{"compound": "Al₄CuCo", "space_group": "P3m1, #156", "system": "point defect Ga_Al (next to 9 Al and 3 Cu), substitution level 1/16", "method": "MS-PBEl", "density of states within about 0.4 eV of the Fermi energy [states/eV per atom]": 0.406, "spin polarization around the Fermi energy [%]": -18.31, "total spin moment per cell [μB]": 3.256, "maximum site-projected spin moment [μB]": 0.917}
{"compound": "URhGa5", "space_group": "P4/mmm", "method": "DFT-LDA", "density of states within about 0.4 eV of the Fermi energy [states/eV per atom]": 0.883}
{"compound": "Hf₅Si₄", "space_group": "P4₁2₁2, #92", "system": "point defect Sn_Si (site 1 of 2), substitution level 1/16", "method": "SG4", "density of states within about 0.4 eV of the Fermi energy [states/eV per atom]": 0.514}
{"compound": "Ga₅NiIr₆", "space_group": "Immm, #71", "method": "r²SCAN", "density of states within about 0.4 eV of the Fermi energy [states/eV per atom]": 0.335, "spin polarization around the Fermi energy [%]": -35.02, "maximum site-projected spin moment [μB]": 1.015}
{"compound": "Cu₅AgPd₂", "space_group": "I4/mmm, #139", "system": "point defect Ag_Cu[0] (next to 2 Ag, 6 Cu and 4 Pd), 32-site supercell", "method": "AM05", "density of states within about 0.4 eV of the Fermi energy [states/eV per atom]": 0.331}
{"compound": "Zn₃Zr₃N", "space_group": "Fd3̄m, #227", "method": "MGGAC", "density of states within about 0.4 eV of the Fermi energy [states/eV per atom]": 0.601}
{"compound": "ZnNiRhHf", "space_group": "I4̄m2, #119", "system": "point defect Zr_Hf, substitution level 1/8", "method": "TM", "density of states within about 0.4 eV of the Fermi energy [states/eV per atom]": 0.394}
{"compound": "GaAuSc", "space_group": "P6̄m2, #187", "method": "HSE12", "density of states within about 0.4 eV of the Fermi energy [states/eV per atom]": 0.290}